Simulation summary

| compound | space group | system | method | result |
|---|---|---|---|---|
| Bi6IrO12 | R-3 | temperature: 300, mass of: Ir, mass: 58.9 | Boltzmann equation in r²SCAN, with Ir's mass set to 58.9 | mean width of the phonons, as a share of their frequency, at 300 K by the Boltzmann equation in r2SCAN, with one element's mass changed 4.23 %; share of the lattice thermal conductivity that is tunnelling between modes at 300 K by the Boltzmann equation in r2SCAN, with one element's mass changed 22.01 %; share of the heat-carrying phonons' scattering that is by four-phonon collisions at 300 K by the Boltzmann equation in r2SCAN, with one element's mass changed 12.7 %; free path beyond which half of the heat is carried at 300 K by the Boltzmann equation in r2SCAN, with one element's mass changed 18.7 nm |
| ordered CuTe0.5S0.5 | P-4m2 | temperature: 300, mass of: Te, mass: 32.1 | Boltzmann equation in r²SCAN+rVV10, with Te's mass set to 32.1 | mean width of the phonons, as a share of their frequency, at 300 K by the Boltzmann equation in r2SCAN, with one element's mass changed 2.43 %; share of the lattice thermal conductivity that is tunnelling between modes at 300 K by the Boltzmann equation in r2SCAN, with one element's mass changed 0.91 %; share of the heat-carrying phonons' scattering that is by four-phonon collisions at 300 K by the Boltzmann equation in r2SCAN, with one element's mass changed 21.9 %; free path beyond which half of the heat is carried at 300 K by the Boltzmann equation in r2SCAN, with one element's mass changed 76.9 nm |
| cobalt platinum oxide (CoPt3O6) | Cmmm | temperature: 300, mass of: O, mass: 64.0 | Boltzmann equation in r²SCAN, with O's mass set to 64 | mean width of the phonons, as a share of their frequency, at 300 K by the Boltzmann equation in r2SCAN, with one element's mass changed 1.21 %; share of the lattice thermal conductivity that is tunnelling between modes at 300 K by the Boltzmann equation in r2SCAN, with one element's mass changed 1.42 %; share of the heat-carrying phonons' scattering that is by four-phonon collisions at 300 K by the Boltzmann equation in r2SCAN, with one element's mass changed 8.0 %; free path beyond which half of the heat is carried at 300 K by the Boltzmann equation in r2SCAN, with one element's mass changed 51.7 nm |
| yttrium aluminum oxide (Y4Al2O) | I4/mmm | temperature: 300, grain: 20, mass of: O, mass: 1.0 | Boltzmann equation in r²SCAN, with O's mass set to 1 | mean width of the phonons, as a share of their frequency, at 300 K by the Boltzmann equation in r2SCAN, with one element's mass changed 6.27 %; share of the lattice thermal conductivity that is tunnelling between modes at 300 K by the Boltzmann equation in r2SCAN, with one element's mass changed 2.92 %; share of the heat-carrying phonons' scattering that is by four-phonon collisions at 300 K by the Boltzmann equation in r2SCAN, with one element's mass changed 15.3 %; free path beyond which half of the heat is carried at 300 K by the Boltzmann equation in r2SCAN, with one element's mass changed 51.6 nm |
| manganese tungsten oxide (Mn3WO6) | R-3 | temperature: 300, grain: 20, mass of: W, mass: 127.6 | Boltzmann equation in r²SCAN, with W's mass set to 127.6 | mean width of the phonons, as a share of their frequency, at 300 K by the Boltzmann equation in r2SCAN, with one element's mass changed 6.89 %; share of the lattice thermal conductivity that is tunnelling between modes at 300 K by the Boltzmann equation in r2SCAN, with one element's mass changed 38.11 %; share of the heat-carrying phonons' scattering that is by four-phonon collisions at 300 K by the Boltzmann equation in r2SCAN, with one element's mass changed 12.7 %; free path beyond which half of the heat is carried at 300 K by the Boltzmann equation in r2SCAN, with one element's mass changed 12.9 nm |
| Be2PbSiAs4 | I-4 | temperature: 300, mass of: Pb, mass: 118.7 | Boltzmann equation in r²SCAN, with Pb's mass set to 118.7 | mean width of the phonons, as a share of their frequency, at 300 K by the Boltzmann equation in r2SCAN, with one element's mass changed 0.43 %; share of the lattice thermal conductivity that is tunnelling between modes at 300 K by the Boltzmann equation in r2SCAN, with one element's mass changed 0.23 %; share of the heat-carrying phonons' scattering that is by four-phonon collisions at 300 K by the Boltzmann equation in r2SCAN, with one element's mass changed 6.9 %; free path beyond which half of the heat is carried at 300 K by the Boltzmann equation in r2SCAN, with one element's mass changed 289.5 nm |
| MgMnTe2 | P-4m2 | temperature: 300, mass of: Mg, mass: 65.4 | Boltzmann equation in r²SCAN+rVV10, with Mg's mass set to 65.4 | mean width of the phonons, as a share of their frequency, at 300 K by the Boltzmann equation in r2SCAN, with one element's mass changed 1.10 %; share of the lattice thermal conductivity that is tunnelling between modes at 300 K by the Boltzmann equation in r2SCAN, with one element's mass changed 1.00 %; share of the heat-carrying phonons' scattering that is by four-phonon collisions at 300 K by the Boltzmann equation in r2SCAN, with one element's mass changed 31.0 %; free path beyond which half of the heat is carried at 300 K by the Boltzmann equation in r2SCAN, with one element's mass changed 166.8 nm |
| Ra2BaO3 | P-3m1 | temperature: 300, mass of: Ra, mass: 87.6 | Boltzmann equation in r²SCAN, with Ra's mass set to 87.6 | mean width of the phonons, as a share of their frequency, at 300 K by the Boltzmann equation in r2SCAN, with one element's mass changed 12.85 % |
| Nd3GaTe2 | C2/m | temperature: 300, mass of: Nd, mass: 45.0 | Boltzmann equation in r²SCAN, with Nd's mass set to 45 | mean width of the phonons, as a share of their frequency, at 300 K by the Boltzmann equation in r2SCAN, with one element's mass changed 0.73 %; share of the lattice thermal conductivity that is tunnelling between modes at 300 K by the Boltzmann equation in r2SCAN, with one element's mass changed 2.41 %; share of the heat-carrying phonons' scattering that is by four-phonon collisions at 300 K by the Boltzmann equation in r2SCAN, with one element's mass changed 5.3 %; free path beyond which half of the heat is carried at 300 K by the Boltzmann equation in r2SCAN, with one element's mass changed 68.9 nm |
| Hg2ZnSe3 | Cc | temperature: 300, mass of: Hg, mass: 65.4 | Boltzmann equation in r²SCAN, with Hg's mass set to 65.4 | mean width of the phonons, as a share of their frequency, at 300 K by the Boltzmann equation in r2SCAN, with one element's mass changed 8.91 % |
| ScTeS | Cmcm | temperature: 300, mass of: S, mass: 127.6 | Boltzmann equation in r²SCAN+rVV10, with S's mass set to 127.6 | mean width of the phonons, as a share of their frequency, at 300 K by the Boltzmann equation in r2SCAN, with one element's mass changed 1.40 %; share of the lattice thermal conductivity that is tunnelling between modes at 300 K by the Boltzmann equation in r2SCAN, with one element's mass changed 1.07 %; share of the heat-carrying phonons' scattering that is by four-phonon collisions at 300 K by the Boltzmann equation in r2SCAN, with one element's mass changed 7.4 %; free path beyond which half of the heat is carried at 300 K by the Boltzmann equation in r2SCAN, with one element's mass changed 27.9 nm |
| Cd3MnTe4 | I-42m | temperature: 300, mass of: Mn, mass: 112.4 | Boltzmann equation in r²SCAN, with Mn's mass set to 112.4 | mean width of the phonons, as a share of their frequency, at 300 K by the Boltzmann equation in r2SCAN, with one element's mass changed 2.24 %; share of the lattice thermal conductivity that is tunnelling between modes at 300 K by the Boltzmann equation in r2SCAN, with one element's mass changed 2.33 %; share of the heat-carrying phonons' scattering that is by four-phonon collisions at 300 K by the Boltzmann equation in r2SCAN, with one element's mass changed 28.8 %; free path beyond which half of the heat is carried at 300 K by the Boltzmann equation in r2SCAN, with one element's mass changed 169.9 nm |
| Y2CTe | R-3m | temperature: 300, mass of: C, mass: 3.0 | Boltzmann equation in r²SCAN, with C's mass set to 3 | mean width of the phonons, as a share of their frequency, at 300 K by the Boltzmann equation in r2SCAN, with one element's mass changed 1.53 %; share of the lattice thermal conductivity that is tunnelling between modes at 300 K by the Boltzmann equation in r2SCAN, with one element's mass changed 1.44 %; share of the heat-carrying phonons' scattering that is by four-phonon collisions at 300 K by the Boltzmann equation in r2SCAN, with one element's mass changed 9.4 %; free path beyond which half of the heat is carried at 300 K by the Boltzmann equation in r2SCAN, with one element's mass changed 18.3 nm |
| niobium gallium nitride (Nb3GaN) | Cmcm | temperature: 300, mass of: N, mass: 70.0 | Boltzmann equation in r²SCAN, with N's mass set to 70 | mean width of the phonons, as a share of their frequency, at 300 K by the Boltzmann equation in r2SCAN, with one element's mass changed 0.47 %; share of the lattice thermal conductivity that is tunnelling between modes at 300 K by the Boltzmann equation in r2SCAN, with one element's mass changed 1.25 %; share of the heat-carrying phonons' scattering that is by four-phonon collisions at 300 K by the Boltzmann equation in r2SCAN, with one element's mass changed 4.7 %; free path beyond which half of the heat is carried at 300 K by the Boltzmann equation in r2SCAN, with one element's mass changed 36.7 nm |
| ditungsten nitride (W2N) | P63/mmc | temperature: 300, grain: 20, mass of: N, mass: 56.0 | Boltzmann equation in r²SCAN+rVV10, with N's mass set to 56 | mean width of the phonons, as a share of their frequency, at 300 K by the Boltzmann equation in r2SCAN, with one element's mass changed 0.29 %; share of the lattice thermal conductivity that is tunnelling between modes at 300 K by the Boltzmann equation in r2SCAN, with one element's mass changed 0.13 %; share of the heat-carrying phonons' scattering that is by four-phonon collisions at 300 K by the Boltzmann equation in r2SCAN, with one element's mass changed 2.8 %; free path beyond which half of the heat is carried at 300 K by the Boltzmann equation in r2SCAN, with one element's mass changed 72.2 nm |